{"formula": "Li2CaTiO4", "sg": "I-42m, tetragonal", "xc": "r2SCAN", "density [g/cm³]": 3.101, "mean distance to the nearest neighbour [Å]": 1.926, "lattice constant a [Å]": 5.171, "lattice constant c [Å]": 6.642, "mean distance from the Ca site to its 8 nearest neighbours [Å]": 2.565}
{"formula": "Hf2VS3Se3", "sg": "R3", "xc": "r²SCAN+rVV10", "density [g/cm³]": 6.125, "mean distance to the nearest neighbour [Å]": 2.489, "lattice constant a [Å]": 6.212, "lattice constant c [Å]": 18.03, "mean distance from the V site to its 6 nearest neighbours [Å]": 2.492}